Computed values

With DFT-r2SCAN, we obtain for an interstitial H atom adjacent to an interstitial H atom in theta-aluminum(III) oxide (Cs geometry, charge q = 0) a H–H bond length at the defect of 0.734 Å and a total spin moment m$_{spin}$ of 0 Bohr magnetons.